crystal	symmetry	system	theory	remark	result
the reaction cyclo[C(CH3)CH2CH2CHCH]* → MeCpH* + H* on Rh(211)	-	MeCpH: 1-methylcyclopentadiene	rev-vdW-DF2	not checked against measurements	reaction energy (each species adsorbed separately) -0.48 eV
N on O's site in amorphous InGaZnO4	-	at an O site originally bonded to Ga at 1.81 Å, Zn at 2.00 Å, In at 2.10 Å	DD-PBE0	a learned potential made the glass; not checked against measurements, and a related check on crystals missed; a single hole may be bound too weakly; one site in one model	effective correlation energy U -0.07 eV
clean TiN(100)	-	tricarbonyl(1,3-cyclohexadiene)ruthenium adsorbed on a full inhibitor layer of butylphosphonic acid (bound by BuPO3H2 → PC4H10O3* + ½ H2; 5.6 per nm²), less one molecule per cell,, A = 1.78 nm² per cell	rev-vdW-DF2//r²SCAN+rVV10	not checked against measurements	molecular adsorption energy (negative if bound) -0.47 eV
the gas-phase reaction Ta(SiH3)Cl4 → TaCl4 + SiH3	-	-	a collision-limit estimate on ωB97M(2)//PBE0-D3(BJ)	not checked against measurements	log10 of an upper bound on the high-pressure rate constant in s⁻¹ (200 °C) -3.2; log10 of an upper bound on the high-pressure rate constant in s⁻¹ (300 °C) 0.4; log10 of an upper bound on the high-pressure rate constant in s⁻¹ (400 °C) 2.9
anatase TiO2 supercell of 8 formula units with 1 Zn and 2 Sb substituting for Ti	-	relaxed to zero stress, lowest-energy configuration sampled, SG P2	PBEsol	not checked against measurements	lowest zone-center optical phonon (24-atom cell, no LO-TO splitting) 62 cm-1; highest zone-center optical phonon (24-atom cell, no LO-TO splitting) 824 cm-1
dissociative attachment process e + SiCl3Br → Br⁻ + SiCl3 in the gas phase	-	-	B2GP-PLYP-D3(BJ)//ωB97X-D3(BJ)	not checked against measurements	thermochemical threshold energy at 0 K 0.63 eV
4H-SiC	P63mc	W on C's site, 4H polytype, hexagonal (h) C site, neutral, W relaxed off the site, like an interstitial beside a vacancy, 1e20 defects/cm³	r²SCAN + T-matrix and Boltzmann transport	this method missed its lab check	mean phonon-defect scattering rate from the force-constant change alone (2 THz) 0.33 ns⁻¹; mean phonon-defect scattering rate from the force-constant change alone (3 THz) 1.7 ns⁻¹; mean phonon-defect scattering rate from the force-constant change alone (4 THz) 6.2 ns⁻¹; mean phonon-defect scattering rate from the force-constant change alone (6 THz) 66 ns⁻¹; mean phonon-defect scattering rate from the force-constant change alone (8 THz) 200 ns⁻¹; mean phonon-defect scattering rate from the force-constant change alone (12 THz) 170 ns⁻¹
Si(100)-2×1 surface saturated with H–Si–Si–NH2 dimers, all oriented the same way within a row	-	C atom (bonded to H and 2 C; one of 3 alike) of intact adsorbed MgCp2, adsorbate coverage of 0.85 per nm²	r²SCAN on r²SCAN+rVV10 geometries	partly dissociated, with a bond stretched by over 18%	Bader charge of C (ground state) -0.15 e; Bader charge of C (with the core hole, counting its charge) -1.26 e; adsorbate's gain of Bader electrons with the core hole (which overstates the charge transfer) 0.12
In2O3 in the amorphous phase	-	O atom (bonded to 4 In; 3.17 Å from the defect) (the higher in coupling of 2 such) at an O vacancy (charge +2; the missing O was bonded to 3 In; nearest metals In at 2.2 Å, In at 2.4 Å, In at 2.6 Å, In at 3.2 Å and In at 3.6 Å)	LAK on r²SCAN geometries	such values missed their lab check; a learned potential made the glass	quadrupole coupling C_Q of ¹⁷O -1.61 MHz
bare monoclinic-phase HfO2 (-111) substrate	-	N atom (bonded to 2 H and C, and to Hf of the surface; donating an H bond to O) of intact adsorbed aniline, adsorbate coverage of 0.76 per nm²	r²SCAN+rVV10	-	shortest bond length N-H 1.02 Å; longest bond length N-H 1.03 Å; bond length N-C 1.44 Å; bond length N-Hf (to the surface) 2.44 Å; hydrogen-bond length from H to its acceptor (donated to O) 2.16 Å; height above the adsorbate-free surface's top heavy atom 1.1 Å
amorphous Al2SiO5	-	one N2 molecule, at one cell's lowest site, centred 2.39 Å from the nearest atom of the undisturbed glass, closest contact N to Al 2.24 Å	PBE0-D3(BJ) on r²SCAN+rVV10 geometries	not checked against measurements; a learned potential made the glass; bonds of the glass change	solution energy (from the free gas, negative if bound) 0.19 eV
gas-phase reaction [La(NCO)3]2 → 2 La(NCO)3	-	-	ωB97M(2)//PBE0-D3(BJ)	not checked against measurements; the dimer is a loose pair	dissociation enthalpy at 298 K 301.2 kJ/mol